Calculated properties

Ca5Ge2N6 (C2/c) was studied in r²SCAN, where its average Bader volume per Ca atom equals 13.1 Å³, its average Bader volume per Ge atom equals 9.4 Å³ and its average Bader volume per N atom equals 18.5 Å³. AlSbSe<sub>4</sub> (C2/m) was studied in r²SCAN+rVV10, where its average interband dielectric loss factor ε″ over the 800–2500 nm band equals 3.1. Th<sub>2</sub>GeSe (R-3m) was studied in r²SCAN+rVV10, where its average Bader volume per Th atom equals 24.4 Å³, its average Bader volume per Ge atom equals 30.2 Å³ and its average Bader volume per Se atom equals 29.6 Å³. Within r²SCAN+rVV10, Tl<sub>4</sub>Y<sub>3</sub>PuSe<sub>8</sub> (R-3m) is found to have an effective mass of holes in the c direction of 50 m₀.